DFT results

Compound, System, Method, Ionization potential [eV]
ScSe2, "neutral Se vacancy (3-fold site) in a sheet, 36-atom cell", GGA-PBEsol, 5.9